Calculated properties

We ran HSE06 with spin-orbit coupling on Y2Sc2Ge2C (space group I4/mmm) and found that its signed inversion gap at the HSE06 level (positive if normal, negative if inverted) is -1.16 eV and its bandgap calculated using HSE06 with SOC is 0.00 eV.

We ran r2SCAN with the coupling to phonons on MgRhSb (space group F-43m, No. 216) and found that its linear specific heat coefficient at the r2SCAN level is 5.90 mJ/(mol K²).

We ran rev-vdW-DF2 on alpha-cuprous tetrachloroaluminate and found that its total magnetic moment per atom is 0.0 μB/atom.

We ran r2SCAN meta-GGA on KP3Rb (space group Fmmm, No. 69) and found that its volume per atom is 31 Å³/atom.